First-principles data

r²SCAN run on NdNiSb2 (P4/nmm) finished: Fermi velocity (RMS average) = 4.69 10⁵ m/s, ωp,max/ωp,min = 1.94
r²SCAN run on Cu5Zn4Al (P4/m) finished: Fermi velocity (RMS average) = 12.25 10⁵ m/s, plasma frequency along the a axis = 8.36 eV, plasma frequency ωp along b = 8.36 eV, unscreened plasma frequency along c = 8.04 eV
r²SCAN run on TaO2 (Pca2_1, orthorhombic) finished: Fermi velocity (RMS average) = 1.28 10⁵ m/s, plasma frequency along the a axis = 1.20 eV, plasma frequency ωp along b = 0.66 eV, unscreened plasma frequency along c = 1.11 eV
r²SCAN run on Ge2SbTe4 (R-3m, rhombohedral) finished: Fermi velocity (RMS average) = 5.48 10⁵ m/s, plasma frequency along the a axis = 3.79 eV, plasma frequency ωp along b = 3.79 eV, unscreened plasma frequency along c = 3.08 eV
r²SCAN run on alpha-MoB2 (P6/mmm) finished: Fermi velocity (RMS average) = 6.96 10⁵ m/s, plasma frequency along the a axis = 8.13 eV, plasma frequency ωp along b = 8.13 eV, unscreened plasma frequency along c = 9.08 eV
r²SCAN run on Au4Zn3Al (R-3m, rhombohedral) finished: Fermi velocity (RMS average) = 15.32 10⁵ m/s, plasma frequency along the a axis = 9.04 eV, plasma frequency ωp along b = 9.04 eV, unscreened plasma frequency along c = 8.84 eV
r²SCAN run on MnFe2B4 (Immm) finished: Fermi velocity (RMS average) = 2.99 10⁵ m/s, plasma frequency along the a axis = 3.26 eV, plasma frequency ωp along b = 2.59 eV, unscreened plasma frequency along c = 2.01 eV